Ag3Al3Cu (R3m) / PET-OMat-S (machine-learned potential) / bulk elastic modulus: 93 GPa
C2F2O4Xe (C2/m) / r²SCAN+D3(BJ) / mean atomic volume: 17.2 Å³/atom
S7SeSn2Ta2 (P3m1), at 1 GPa / r²SCAN+D3(BJ) / density of states within about 0.4 eV of the Fermi energy: 0.296 states/eV per atom
AsCdSbSn (Cc), -2% uniaxial strain along [001] / MACE-MPA-0 (machine-learned potential) / total energy per atom referenced to zero strain: 1.337 meV/atom / uniaxial stress (tension positive): -0.663 GPa